Simulation summary

rev-vdW-DF2 run on monoclinic MoO2Br2 (molybdenum dibromide dioxide) [Cc, No. 9] (remark: has imaginary modes) finished: phonon cutoff frequency ν_max, excluding LO–TO splitting = 976 cm^-1, zero-point vibrational energy (ZPVE) = 0.050 eV/atom, S_vib at 298 K per mole of formula units = 153.5 J/(mol K)
rev-vdW-DF2 run on elementary step SiH3CH3* → SiH2CH3* + H* on the Si termination of tetragonal MoSi2(112) at 14.5 nm⁻² F precoverage, 1.24 nm² cell (remark: not checked against measurements; the surface itself rearranges; the layer has a lower arrangement that the search missed; may include a further rebuilding of the surface) finished: Δ_rE for separately adsorbed species = 0.01 eV
transition-state theory on r2SCAN+rVV10 (no better than guessing on published processes) run on Cu(111) (bare) versus β-phase Si3N4(0001) terminated by OH at 6.0 per nm² and NH at 6.0 per nm², initial uptake of Hf(NO3)4 with no inhibitor, precursor at 10 Pa (remark: this method missed its lab check on sticking probabilities; first steps on ideal surfaces, not a film's selectivity; the slab has a lower form; this approach missed its lab check on selectivity; uptake on Cu(111) may be too high; uptake on hydroxylated Si3N4 may be too high) finished: log₁₀(r(Cu(111))/r(hydroxylated Si3N4)), T = 150 °C = 0.0, log₁₀(r(Cu(111))/r(hydroxylated Si3N4)), T = 250 °C = 1.0, log₁₀(r(Cu(111))/r(hydroxylated Si3N4)), T = 350 °C = 1.2
B2GP-PLYP-D3(BJ)//ωB97X-D3(BJ) run on gas-phase dissociation GaEtCl → GaCl + C2H5 (remark: not checked against measurements) finished: energy required to break the bond at T = 0 K = 0.68 eV